Within DD-r2SCAN, a Pb dopant on a Ga site in beta-Ga₂O₃ (C2/m, No. 12) (in its lowest form at each charge) (remark: not checked against measurements) is found to have a lowest principal value of the elastic dipole tensor for q = -1, E_F = E_VBM (positive = expansive) of 20.9 eV, a median eigenvalue of P_ij for q = -1 and E_F = E_v (positive = lattice expansion) of 22.5 eV and a most positive principal value of the elastic dipole tensor for charge state -1, Fermi level pinned at the VBM (positive for an expansive defect) of 28.8 eV.

Interstitial Cu in HfO2 (Pca21) (in the lowest form on its migration path) was studied in HSE06 (remark: the supercell may bias an open shell's anisotropy; not checked against measurements), where its lowest principal value of the elastic dipole tensor for q = +2, E_F = E_VBM (positive = expansive) equals 11.1 eV, its median eigenvalue of P_ij for q = +2 and E_F = E_v (positive = lattice expansion) equals 11.8 eV and its most positive principal value of the elastic dipole tensor for charge state +2, Fermi level pinned at the VBM (positive for an expansive defect) equals 24.5 eV.

An interstitial Ge atom in diamond cubic Si (in the lowest form on its migration path) was studied in HSE06 (remark: a rival form or path lies close; the same calculation in r2SCAN missed its lab check), where its lowest principal value of the force dipole tensor at defect charge q = 0 (positive when it dilates the crystal) equals 4.7 eV, its median of the three elastic dipole tensor eigenvalues for the defect with charge 0 (positive when the crystal tends to expand) equals 7.3 eV and its largest principal value of the elastic dipole tensor in charge state 0 (positive for lattice expansion) equals 16.1 eV.

The complex formed by an interstitial O atom and a Cl dopant on a C site in 4H-SiC (in its lowest form at each charge) was studied in DD-r2SCAN (remark: not checked against measurements), where its lowest principal value of the elastic dipole tensor for q = +3, E_F = E_VBM (positive = expansive) equals 11.4 eV, its median eigenvalue of P_ij for q = +3 and E_F = E_v (positive = lattice expansion) equals 29.2 eV and its most positive principal value of the elastic dipole tensor for charge state +3, Fermi level pinned at the VBM (positive for an expansive defect) equals 48.4 eV.

F on O's site next to F on O's site in alpha-Al2O3 (R-3c) (in its lowest form at each charge) was studied in r²SCAN (remark: not checked against measurements), where its lowest principal value of the elastic dipole tensor for q = -2, E_F = E_VBM (positive = expansive) equals 5.8 eV, its median eigenvalue of P_ij for q = -2 and E_F = E_v (positive = lattice expansion) equals 25.2 eV and its most positive principal value of the elastic dipole tensor for charge state -2, Fermi level pinned at the VBM (positive for an expansive defect) equals 41.0 eV.

Interstitial Sb in β-Si3N4 (P63/m) (in the lowest form on its migration path) was studied in HSE06 (remark: not checked against measurements), where its lowest principal value of the elastic dipole tensor for q = +1, E_F = E_VBM (positive = expansive) equals 1.4 eV, its median eigenvalue of P_ij for q = +1 and E_F = E_v (positive = lattice expansion) equals 16.7 eV and its most positive principal value of the elastic dipole tensor for charge state +1, Fermi level pinned at the VBM (positive for an expansive defect) equals 16.7 eV.

The complex formed by a vacancy on the Al sublattice and a Mg dopant on an Al site in wurtzite AlN (P6₃mc, No. 186) (in its lowest form at each charge) was studied in HSE06 (remark: the spin is unsure; not checked against measurements), where its lowest principal value of the force dipole tensor at defect charge q = 0 (positive when it dilates the crystal) equals 11.9 eV, its median of the three elastic dipole tensor eigenvalues for the defect with charge 0 (positive when the crystal tends to expand) equals 15.9 eV and its largest principal value of the elastic dipole tensor in charge state 0 (positive for lattice expansion) equals 15.9 eV.

Within DD-r2SCAN, As on O's site in alpha-quartz SiO2 (P3221) (in its lowest form at each charge) (remark: the spin is unsure; not checked against measurements) is found to have a lowest principal value of the elastic dipole tensor for q = +1, E_F = E_VBM (positive = expansive) of -3.2 eV, a median eigenvalue of P_ij for q = +1 and E_F = E_v (positive = lattice expansion) of 5.5 eV and a most positive principal value of the elastic dipole tensor for charge state +1, Fermi level pinned at the VBM (positive for an expansive defect) of 11.9 eV.

A zinc divacancy in monoclinic ZnGaInO₄ (P2/m, No. 10) (with its cations ordered, in its lowest form at each charge) was studied in DD-r2SCAN (remark: the supercell may bias an open shell's anisotropy; not checked against measurements), where its lowest principal value of the elastic dipole tensor for q = -1, E_F = E_VBM (positive = expansive) equals -8.3 eV, its median eigenvalue of P_ij for q = -1 and E_F = E_v (positive = lattice expansion) equals 5.3 eV and its most positive principal value of the elastic dipole tensor for charge state -1, Fermi level pinned at the VBM (positive for an expansive defect) equals 6.1 eV.

Within HSE06, an interstitial Ti atom in baddeleyite (ZrO₂) (in the lowest form on its migration path) (remark: not checked against measurements) is found to have a lowest principal value of the elastic dipole tensor for q = +2, E_F = E_VBM (positive = expansive) of -1.1 eV, a median eigenvalue of P_ij for q = +2 and E_F = E_v (positive = lattice expansion) of 11.6 eV and a most positive principal value of the elastic dipole tensor for charge state +2, Fermi level pinned at the VBM (positive for an expansive defect) of 20.8 eV.

The complex formed by a vacancy on the N sublattice and a Mg dopant on a Ga site in wurtzite GaN (in its lowest form at each charge) was studied in HSE06 (remark: not checked against measurements), where its lowest principal value of the elastic dipole tensor for q = +2, E_F = E_VBM (positive = expansive) equals 10.9 eV, its median eigenvalue of P_ij for q = +2 and E_F = E_v (positive = lattice expansion) equals 16.6 eV and its most positive principal value of the elastic dipole tensor for charge state +2, Fermi level pinned at the VBM (positive for an expansive defect) equals 18.8 eV.